Computed values

GGA-PBEsol predicts that a (11-20)-oriented WSiC2 surface (space group P3m1, No. 156) (7.7 Å thick film) has an ionisation energy of 4.88 eV.
GGA-PBEsol predicts that a free-standing 2D crystal of SnPtS4 (tin platinum sulfide) (space group C2/m, No. 12) (thickness 1 layer) has an ionisation energy of 6.25 eV.
GGA-PBE predicts that a (11-20)-oriented ordered Cs0.5K0.5Br surface (space group R-3m, No. 166) (5.0 Å thick film) has an ionisation energy of 5.66 eV.
LDA gives a free-standing 2D crystal of Ge2NCl (space group Pmn21, No. 31) (thickness 1 layer) an ionisation energy of 5.75 eV.